* amorphous GeSe, reaction Ge-Se + HCl → Ge-Cl + H-Se of one molecule with one Ge-Se bond, at one 2.4 Å bond picked as typical, with the attacked Ge bonded to 2 Se and 2 Ge, and the leaving Se to 2 Ge at an angle of 96° to the bond, with the molecule beside it, before it reacts: r2SCAN+rVV10 (remark: a learned potential made the glass) QTAIM charge of the attacked Ge center 0.44 e, Bader charge on the leaving Se atom -0.50 e, Bader charge q of the Cl from the incoming molecule -0.46 e, Bader effective charge of the H atom that undergoes transfer 0.32 e